NpNi2Ge2 [I4/mmm], (100) slab, 4.0 Å thick layer by SOGGA (remark: not the ground state; doubtful: it includes the strain energy of another functional's geometry) -> surface energy 1.73 J/m2
CaAg4P2 [P42/mnm], (001) surface, 10.2 Å film by PET-OMat-S (machine-learned potential) -> surface energy 0.66 J/m2
Zr3AuC [Cmcm], (110) slab, 12.9 Å thick layer by r2SCAN+SOC (remark: doubtful: it includes the strain energy of another functional's geometry) -> surface energy 2.08 J/m2
Ni6BSn2 [Fm-3m], (111) slab, 17.4 Å thick layer by DFT (PBEsol) -> surface energy 1.45 J/m2
CrB-type YSi [Cmcm], (001) surface, 5.7 Å film by DFT-LDA (remark: doubtful: it includes the strain energy of another functional's geometry) -> surface energy 1.61 J/m2
Nb4Au [C2/m], (100) slab, 6.7 Å thick layer by PET-MAD-S 1.6 (machine-learned potential) -> surface energy 3.41 J/m2
CuSe2 [P63/mmc], (11-20) slab, 9.5 Å thick layer by SCAN+rVV10 (remark: doubtful: it includes the strain energy of another functional's geometry) -> surface energy 0.49 J/m2
HgZn4STe4 [R3m], (11-20) slab, 6.4 Å thick layer by DFT (PBEsol) -> surface energy 0.25 J/m2
Sr2CdO3 [P-3m1], (10-10) slab, 12.3 Å thick layer by DFT (PBEsol) -> surface energy 1.27 J/m2
Pd3S2 [R32], (10-11) slab, 8.7 Å thick layer by optB88-vdW (remark: doubtful: it includes the strain energy of another functional's geometry) -> surface energy 0.80 J/m2
CdSb2 [P-3m1], (0001) slab, 5.5 Å thick layer by HSE06 hybrid DFT (remark: doubtful: it includes the strain energy of another functional's geometry) -> surface energy 0.87 J/m2
TaWC2 [P-6m2], (11-20) slab, 5.9 Å thick layer by HSE06 hybrid DFT (remark: doubtful: it includes the strain energy of another functional's geometry) -> surface energy 3.41 J/m2